{"compound": "Al1 Na1 S2", "space_group": "I-42d", "method": "hybrid DFT (HSE06)", "calculated energy band gap [eV]": 4.78}
{"compound": "1T-germanium ditelluride", "method": "hybrid DFT (HSE06)", "calculated energy band gap [eV]": 0.00, "measured": "GeTe2 (phase not stated): optical gap = 0.82 eV (film, annealed at 100 °C, partly crystallised, Tauc plot)"}
{"compound": "Li2CdBr4", "space_group": "I-42m", "method": "r2SCAN+rVV10", "calculated energy band gap [eV]": 3.87}
{"compound": "ordered Sn0.5Ge0.5F2", "space_group": "P21", "method": "hybrid DFT (HSE06)", "calculated energy band gap [eV]": 4.74}
{"compound": "cadmium(II) bromide (CdBr2)", "space_group": "P-3m1", "method": "hybrid DFT (HSE06)", "calculated energy band gap [eV]": 4.07, "measured": "CdBr2 (R-3m): band gap = 4.5 eV"}
{"compound": "Cd2 La1 Se4 Tl1", "space_group": "P-3m1", "method": "DD-r2SCANH with spin-orbit coupling", "calculated energy band gap [eV]": 1.72}
{"compound": "ordered RbI1.5Br0.5", "space_group": "Cmcm", "method": "r2SCAN+rVV10", "calculated energy band gap [eV]": 1.86}
{"compound": "As1 Ga1 Ge2", "space_group": "R3m", "method": "hybrid DFT (HSE06)", "calculated energy band gap [eV]": 0.94}
{"compound": "WReTe2", "space_group": "Cm", "method": "r2SCAN+rVV10", "calculated energy band gap [eV]": 0.00}
{"compound": "Br2 H6 N2 Sn1", "space_group": "Imm2", "method": "DD-r2SCANH with spin-orbit coupling", "calculated energy band gap [eV]": 3.70}
{"compound": "ordered Cd0.5Zn0.5SiAs2", "space_group": "I-4", "method": "hybrid DFT (HSE06)", "calculated energy band gap [eV]": 1.77}
{"compound": "Mg1 Se1 Te1", "space_group": "P213", "method": "an optimally tuned hybrid with spin-orbit coupling", "calculated energy band gap [eV]": 2.40}